the gas-phase dissociation ZnMe2(thf) → ZnMe2 + THF (thf: tetrahydrofuran) was studied in PBE0-D3(BJ)//ωB97X-D3(BJ) (remark: not checked against measurements), where its BDE at 0 K equals 0.24 eV. Within rev-vdW-DF2//r2SCAN+rVV10, the reaction Zn(CH3)2(g) → ZnCH3* + CH3* (dissociative adsorption) at the two atoms of one dimer (bare As and bare As) on clean GaAs(001)-β2(2×4) (the dimer is a top one, 2.55 nm² cell) (remark: r2SCAN+rVV10 missed its lab check on barriers; a lower path may exist) is found to have a surface reaction barrier from the adsorbed reactant, E$_{act}$ of 1.51 eV, a saddle-point energy relative to the separated reactants of 1.16 eV, an activation energy for the back reaction of 1.66 eV and an overall activation energy, largest rise from any state to a later one of 1.51 eV. rearranged clean β-Si$_{3}$N$_{4}$(0001) following N → 3 Cl substitution at 0.7 sites/nm² (in-plane supercell area: 1.50 nm2) was studied in r2SCAN+rVV10 (remark: a rebuilt layer, which a real surface needn't reach; from a provisional projection), where its ICOHP(Cl-Si), mean for added Cl bonded to 1 Si equals -8.03 eV and its mean chlorine–silicon bond order (ICOBI) for added chlorine bound to 1 Si equals 0.92. Within PBE0-D3(BJ), gaseous Ru(iPr-fmd)2 (iPr-fmd: N,N'-diisopropylformamidinato) is found to have a total dipole moment of 0.00 D, an E(HOMO) of -5.05 eV, a calculated energy difference between the LUMO and the HOMO of 3.63 eV, a vibrational zero-point energy of 1137.2 kJ/mol, a molar entropy under standard conditions of pressure, 298 K of 682 J/(mol K) and a harmonic wavenumber of the strongest infrared band of 1622 cm^-1. the dissociation step *SiICH$_{2}$CHCH$_{2}$ → *CH$_{2}$CHCH$_{2}$ + *SiI on the (111) facet of NiSi terminated by both Ni and Si was studied in rev-vdW-DF2 (remark: not checked against measurements; the surface itself rearranges), where its surface reaction energy ΔE, each adsorbate in its own cell equals -0.72 eV. An O atom (bonded to 2 In and 2 Zn; 2.79 Å from the defect) at an O vacancy (charge 0; the missing O was bonded to 1 In, 1 Ga and 2 Zn; nearest metals Ga at 1.5 Å, In at 1.9 Å, Zn at 2.2 Å, Zn at 2.5 Å and In at 3.5 Å) in amorphous InGaZnO4 (cooled at 270 K/ps) was studied in r2SCAN (remark: not checked against measurements; a learned potential made the glass; with the core hole its sign may differ), where its initial-state O 1s core-level binding energy shift relative to the O average in the defect-free film equals -0.12 eV and its initial-state chemical shift of the O 1s XPS binding energy from the same atom's defect-free value equals 0.26 eV. A surface Hf atom (bonded to 6 O, and to Se of the adsorbate; 1.7 Å below the adsorbate-free surface's top heavy atom) beside reacted H2Se (split into HSe (on Hf) and H (on O)) on surface-hydroxylated m-HfO$_{2}$($\bar{1}$11) (2.3 OH_t and 2.3 OH_br per nm²) (adsorbate coverage of 0.76 per nm²) was studied in HSE06 ΔSCF on r2SCAN+rVV10 geometries (remark: its lab check passed, but had no case like this; its calibration, in a metal, may not carry over; other products may be lower; less sure for a transition metal in a compound), where its binding energy E$_{b}$ of the hafnium 4f7/2 level with respect to the vacuum level of the surface without adsorbates (calibrated to one measured line) equals 21.28 eV. Within LAK ΔSCF on r2SCAN geometries, an O atom (neighbours Ga at 1.82 Å (which has 4 O), Ga at 1.84 Å (4 O), In at 2.27 Å (6 O)) in amorphous 3:1:2 indium-gallium-zinc oxide (quenched sample no. 4, free of defects) (remark: not checked against measurements; a learned potential made the glass) is found to have an O 1s core-level shift (CLS) from the mean O binding energy in the pristine film of 0.59 eV. An O atom (in O2; bonded to O, and to 2 Ir of the surface) of reacted O3 (split into O2 (on Ir) and O (on Ir)) on bare Ir(111) (coverage 0.98 per nm²) was studied in PBEsol ΔSCF on r2SCAN+rVV10 geometries (remark: other products may be lower), where its E$_{B}$(O 1s) (E$_{F}$ = 0, calibrated to one experimental line) equals 531.59 eV. A Ti substitutional on Hf in hafnium zirconate (HfZrO$_{4}$) [Pc, No. 7] (polar orthorhombic phase, Hf and Zr in alternate (001) planes, charge -2, spin 1, about C1 symmetry, nucleus: O with 2 Zr at 2.03 to 2.17 Å and 1 Hf at 2.10 Å, 3.59 Å from the atom with the most spin) was studied in r2SCAN on HSE06 geometries (remark: in a test radical the isotropic part was over 25% off the all-electron value), where its ¹⁷O isotropic hyperfine coupling constant equals -3.06 MHz and its ¹⁷O anisotropic HFCC A$_{aniso}$ (A∥ = A$_{iso}$ + 2A_aniso) equals -0.76 MHz. Within PBE0-D3(BJ)//ωB97X-D3(BJ), the gas-phase formation of SiH$_{3}$Cl and BH$_{2}$Cl from SiH$_{2}$Cl$_{2}$ and BH$_{3}$ via ligand exchange (remark: not checked against measurements) is found to have an activation enthalpy ΔH‡ at 298 K for the singlet pathway from isolated reactants of 20.5 kJ/mol. Within ωB97M-V/SMD//B3LYP-D4, Ge-Ge bond cleavage by F⁻ in the germanium cluster model GeH(OH)$_{2}$-GeH$_{3}$ in water (3 additional explicit water molecules, 1 M etchant, associative mechanism) (remark: this method missed its lab check) is found to have a ΔE$_{el}$(separated reactants → reactant complex) of -47.6 kJ/mol, a TS1 electronic energy relative to the free reactants (Ge-F bond forms) of -28.4 kJ/mol, an electronic energy of the first intermediate (adduct) relative to the separated reactants of -33.5 kJ/mol, an electronic energy of TS2 (Ge–Ge bond cleavage) relative to separated reactants of 41.8 kJ/mol, an electronic energy ΔE of intermediate 2 (after bond scission, with a new group bound to the centre) referenced to the free reactants of 39.2 kJ/mol and an electronic energy at the third saddle point (forming Ge···O bond) with the separated reactants taken as zero of 50.0 kJ/mol. A C atom (in C3H10AlN; bonded to 3 H and N; one of 3 alike) of reacted AlH3(NMe3) (split into C3H11AlN (on Co and Si) and H (on Co)) on CoSi$_{2}$(111) (bare, Si-Co-Si termination) (adsorbate coverage of 0.91 per nm²) was studied in r2SCAN on r2SCAN+rVV10 geometries (remark: other products may be lower; the hole is probably overscreened in this small cell), where its Bader charge on core-ionised C, counting the hole's positive charge equals -0.81 e and its ΔN$_{Bader}$ of the adsorbate (core-hole state minus ground state, overestimates charge transfer) equals 0.45. the electron-induced heterolytic dissociation CH$_{3}$OO → O$_{2}$⁻ + CH$_{3}$⁺ in the gas phase (parent molecule: methylperoxyl radical) was studied in PBE0-D3(BJ)//ωB97X-D3(BJ) (remark: not checked against measurements), where its thermochemical reaction threshold ΔE(0 K) equals 10.98 eV. Ta(CH$_{3}$)$_{2}$Cl* on the N-terminated ε-TaN(10$\bar{1}$1) surface was studied in rev-vdW-DF2, where its adsorbate net charge from Bader charge analysis equals 0.18 e, its Δφ on adsorption at 1.12 nm² per adsorbate equals 0.20 eV and its highest-frequency harmonic mode of the adsorbate equals 3033 cm^-1. Within transition-state theory on optB88-vdW//r2SCAN+rVV10, the reaction Mo(CO)6 → Mo(CO)5* + CO* at a full inhibitor layer of (dimethylamino)trimethylsilane (bound by SiMe3(NMe2) → SiC5H14N* + ½ H2; 2.0 per nm²) on bare molybdenum(110) (in-plane cell area 1.54 nm², pressure of the gas 10 Pa) (remark: not checked against measurements; from a constrained structure, not a true saddle; its electronic state is in doubt; the inhibitors move aside, over an unknown barrier; the rate leaves out the wait in a deeper state, so may be far too fast; the top may be a constrained point on the way into the layer; with estimated vibrations) is found to have an Arrhenius activation energy of the reaction from the adsorbed state at 250 °C of 0.74 eV and a log10 of the forward rate constant from the adsorbed state (s⁻¹) at 250 °C of 3.7.